formula; symmetry; case; functional; remark; result
LaIrO3; Pnma; electrons; HSE06+SOC; -; "Seebeck coefficient at 600 K (doping 1e+18 per cm³) -738 μV/K; Seebeck coefficient at 600 K (doping 1e+19 per cm³) -540 μV/K; Seebeck coefficient at 600 K (doping 1e+20 per cm³) -345 μV/K; Seebeck coefficient at 600 K (doping 1e+21 per cm³) -173 μV/K"
cubic MgKBO₃; P2₁3; T = 600 K; r²SCAN; -; "median free path (heat carriers) 6.1 nm; median speed (heat carriers) 2.9 km/s; median lifetime (heat carriers) 1.9 ps"
reedmergnerite (NaSi₃BO₈); -; -; r²SCAN; -; "electron Frohlich coupling 2.37; electron polaron binding 190 meV; electron polaron mass 0.82 m_e; hole Frohlich coupling 11.1; mean longitudinal polar phonon 78 meV"
tetragonal Al₃Y₅C₄; P4/mbm; -; r²SCAN; -; volume 17.4 Å³ per atom
monoclinic HgAg₂GeSeS₃; Cm; -; r²SCAN; -; "strongest infrared line 345 cm-1; strongest infrared line's intensity 506 km/mol; total infrared intensity 2106 km/mol; highest polar longitudinal frequency 384 cm-1"
orthorhombic MgSe₂O₅; Pbcn; holes; HSE06+SOC; -; "Seebeck coefficient at 900 K (doping 1e+18 per cm³) 690 μV/K; Seebeck coefficient at 900 K (doping 1e+19 per cm³) 492 μV/K; Seebeck coefficient at 900 K (doping 1e+20 per cm³) 296 μV/K; Seebeck coefficient at 900 K (doping 1e+21 per cm³) 117 μV/K"
MgBeTe2; P-4m2; holes; r2SCAN+SOC; -; "Seebeck coefficient at 600 K (doping 1e+18 per cm³) 559 μV/K; Seebeck coefficient at 600 K (doping 1e+19 per cm³) 366 μV/K; Seebeck coefficient at 600 K (doping 1e+20 per cm³) 202 μV/K; Seebeck coefficient at 600 K (doping 1e+21 per cm³) 87 μV/K"
Ca4GeSi; R-3m; electrons; HSE06+SOC; -; "Seebeck coefficient at 300 K (doping 1e+18 per cm³) -469 μV/K; Seebeck coefficient at 300 K (doping 1e+19 per cm³) -274 μV/K; Seebeck coefficient at 300 K (doping 1e+20 per cm³) -109 μV/K; Seebeck coefficient at 300 K (doping 1e+21 per cm³) -31 μV/K"
tetragonal K₅Te₃; I4/m; -; r2SCAN+rVV10; without LO-TO splitting; top optical phonon 182 cm⁻¹
monoclinic Sr₂SeO₄F₂; C2/c; electrons; HSE06+SOC; -; "Seebeck coefficient at 300 K (doping 1e+18 per cm³) -424 μV/K; Seebeck coefficient at 300 K (doping 1e+19 per cm³) -232 μV/K; Seebeck coefficient at 300 K (doping 1e+20 per cm³) -80 μV/K"
triclinic C₂H₅KN₃O₄PS; P1̄; holes; HSE06+SOC; The holes are so heavy that they may hop rather than move in bands, which the calculation assumes; "highest power factor over relaxation time (300 K) 2.2 ×10¹⁰ W/(m K² s); highest power factor over relaxation time (600 K) 1.7 ×10¹⁰ W/(m K² s); highest power factor over relaxation time (900 K) 1.5 ×10¹⁰ W/(m K² s)"
orthorhombic FeCu₂YSr₂O₇; Ima2; -; r2SCAN+U and HSE06; -; "largest shear thickness coupling k2 1.0 %; largest clamped film e31f 0.39 C/m²; largest harvesting figure 1.0 GPa"